Computed values

| formula | symmetry | method | mean electron effective mass [m_e] |
|---|---|---|---|
| TlOH | P21 | r2SCAN+rVV10 | 0.40 |
| half-Heusler NbIrSn | - | DFT-r2SCAN | 0.28 |
| BaCaMgSe3 | Cmcm | r2SCAN+rVV10 | 0.47 |
| PaPuO4 | I41/amd | DFT-r2SCAN | 3.10 |
| Na2FeH2F8 | C2/m | r2SCAN+U | 8.60 |
| TlNpSbO6 | Imma | DFT-r2SCAN | 1.00 |
| AgMn(SeO4)2 | C2/m | DFT-r2SCAN | 3.40 |
| Cu2NiSnO4 | P2/m | r2SCAN+U | 0.59 |
| RaPaO3 | Pnma | DFT-r2SCAN | 0.37 |
| CsHgBr2 | I-42m | r2SCAN+rVV10 | 0.30 |
| TlNbO3 | R-3 | r2SCAN+rVV10 | 1.20 |
| CaCo2O4 | I41/a | r2SCAN+U | 3.50 |
| K3Tm2SbTe6 | C2/m | r2SCAN+rVV10 | 1.70 |
| K3Al2P3 | P21/m | r2SCAN+rVV10 | 1.10 |
| Ag5BiF8 | I-4 | DFT-r2SCAN | 1.90 |
| SrGaAlS4 | P4/nbm | DFT-r2SCAN | 0.41 |
| Rb3La2SmS6 | C2/m | r2SCAN+rVV10 | 0.64 |
| Ba2RuO2Se2 | C2/m | DFT-r2SCAN | 1.20 |
| RaSr3Br8 | I4/mmm | r2SCAN+rVV10 | 0.37 |
| HgIn2S4 | Fd-3m | DFT-r2SCAN | 0.10 |
| Ba2SrCr2O8 | P1 | r2SCAN+U | 13.00 |
| Tl2Y2TiS6 | C2/m | r2SCAN+rVV10 | 2.40 |
| Mn2OF3 | Pnma | r2SCAN+U | 5.20 |
| MgMnF5 | P-1 | r2SCAN+U | 3.40 |
| K3Na(SeO3)2 | P-3m1 | DFT-r2SCAN | 1.30 |
| Tl2SrCeS4 | P2/m | r2SCAN+rVV10 | 13.00 |
| Li2Mn(CO3)(SO4) | P21/m | r2SCAN+U | 0.76 |
| Y3O4Br | Cmcm | DFT-r2SCAN | 0.50 |
| YAuSnTe3 | P21/m | r2SCAN+rVV10 | 0.39 |
| HoY4N5 | I4/mmm | DFT-r2SCAN | 0.22 |
| Rb3YNb2O8 | P-3m1 | DFT-r2SCAN | 1.10 |
| RbK2LiPb4 | Cmcm | DFT-r2SCAN | 0.29 |